Simulation summary

hydroxylated α-Al2O3(0001), with 15.3 bridging OH per nm², S atom (in CH3O3S; bonded to 3 O and C; accepting 2 H bonds from O) of the adsorbed product of the step OH* + MeSO3H → O3SMe* + H2O, coverage 0.73 per nm² / r2SCAN ΔSCF on r2SCAN+rVV10 geometries (remark: its lab check passed, but had no case like this; the product may have lower forms) / E_B(S 2p3/2) (adsorbate-free surface E_vac = 0, calibrated to one experimental line): 172.75 eV
carbon (C) [Fd-3m], knocked-on carbon atom, struck atom bonded to 4 C, 184 atoms per cell, 0 K, momentum transfer along [-1 0.19 0], 47° off the direction to a bonded atom, C lying 3.5 Å downrange at a lateral offset of 0.7 Å / r2SCAN molecular dynamics (remark: not checked against measurements; from the kinematics of one head-on collision with a free atom) / kinematic threshold energy E_th of incident H ions for any lasting lattice damage: 120 eV / kinematic threshold energy E_th of incident He ions for any lasting lattice damage: 45.6 eV / kinematic threshold energy E_th of incident B ions for any lasting lattice damage: 34.3 eV / kinematic threshold energy E_th of incident F ions for any lasting lattice damage: 36.0 eV / kinematic threshold energy E_th of incident Ar ions for any lasting lattice damage: 48.1 eV / kinematic threshold energy E_th of incident As ions for any lasting lattice damage: 71.8 eV